| Crystal | Case | Method | Remark | Result |
|---|---|---|---|---|
| SiGe (F-43m) with N on 0.926% of the Ge sites (2.2×10²⁰ cm⁻³) | ordered alloy, periodic array of neutral dopants, at the undoped r2SCAN lattice, site symmetry 3m, no spin-orbit coupling | LAK on r2SCAN geometries | not checked against measurements | conduction band energy at the L point with respect to the CBM in the pristine host 0.451 eV; L-valley energy shift with respect to the CB edge due to doping 0.052 eV |
| GaSb (space group F-43m) doped with 5.5×10²⁰ cm⁻³ Tl occupying 3.12% of the Ga sublattice | ordered doping with neutral centers, lattice parameters constrained to undoped r2SCAN+rVV10 values, excluding spin-orbit coupling | TASK on r2SCAN geometries | not checked against measurements | conduction band energy at the L point with respect to the CBM in the pristine host 0.225 eV; L-valley energy shift with respect to the CB edge due to doping -0.006 eV; energy of the Δ valley (0.81 of the way from Γ to X) above the conduction band minimum in the undoped host 0.684 eV; doping-induced change in the Δ-valley energy (k = 0.81 ΓX) relative to the conduction band edge -0.006 eV |